Computed values

With CHGNet 0.3.0 (machine-learned potential), we obtain for SrCeO3 (P3m1) a volume of 16 Å³/atom.
With SevenNet-l3i5 (machine-learned potential), we obtain for NiFeO₂ (C2/m) (+1% uniaxial strain along [010], other dimensions held) (remark: doubtful: it relaxed to a cell whose proportions differ from the given one's by over 8%) an energy relative to the unstrained cell of 0.997 meV/atom and a uniaxial stress, positive in tension of 3.138 GPa.
Calculations on MnZnBr4 (P2/m) with rev-vdW-DF2 yield a net magnetic moment of 0.8 μB/atom.
Calculations on WCdMg₂Se₆ (Imm2) with DFT-LDA yield a volume of 29 Å³/atom.